According to r2SCAN with a full core hole, an O atom (neighbours Ga at 1.79 Å (which has 4 O), In at 2.08 Å (6 O), In at 2.19 Å (6 O)) in a-InGaZnO4 model prepared by cooling at 3 K/ps (quenched structure 7, no defects, broadening of 1 eV, energy axis shifted so the ZnO peak matches experiment) (remark: not checked against measurements; a learned potential made the glass) has an O K-edge XAS peak cross-section (1st of 3 peaks) of 0.95 Mb, a X-ray absorption cross-section σ at the 2nd of 3 O K-edge peaks of 0.84 Mb and a σ_abs at the 3rd of 3 O K-edge peaks of 0.45 Mb. At the LAK with a full core hole on r2SCAN geometries level, an O atom (neighbours Ga at 1.81 Å (which has 4 O), Ga at 1.93 Å (5 O), Zn at 1.97 Å (4 O); 2.85 Å from the defect) at an O vacancy (charge +2; the missing O was bonded to 2 Ga and 1 Zn; nearest metals Ga at 1.6 Å, Ga at 2.4 Å, Zn at 2.8 Å, Ga at 3.4 Å and Ga at 3.6 Å) in amorphous gallium-zinc oxide (5:1 Ga:Zn) (broadening of 1 eV, energy axis shifted so the ZnO peak matches experiment) (remark: not checked against measurements; a learned potential made the glass) shows an O K-edge XAS peak cross-section (1st of 2 peaks) of 1.41 Mb and a X-ray absorption cross-section σ at the 2nd of 2 O K-edge peaks of 0.50 Mb.